Calculated properties

Ag2 Ca3 Na1 P3 (Amm2)
functional: r²SCAN
electron band mass: 0.18 mₑ

Mn3 S2 Se1 (I4/mmm)
functional: r²SCAN+rVV10
electron band mass: 1.49 mₑ

TaNbO4Br2 (Pm)
functional: r²SCAN
electron band mass: 0.70 mₑ

Rb2 Se2 Te1 (Cmc21)
functional: r²SCAN+rVV10
electron band mass: 0.53 mₑ